With r²SCAN+rVV10, we obtain for a Cl atom (in C3H9ClSbSeSi; bonded to Sb) of the adsorbed product of the step O-SbCl2* + Se(SiMe3)2 → O-SbCl(Se(SiMe3))* + SiMe3Cl (earlier: SbCl3 binds at O-H and loses Cl as HCl) on hydroxylated α-cristobalite SiO2(101) (single silanols, 4.9 OH/nm²) (0.61 nm⁻² coverage) (remark: the product may have lower forms) a bond length d(Cl-Sb) of 2.42 Å and a height above the topmost non-hydrogen atom of the adsorbate-free surface of 2.3 Å.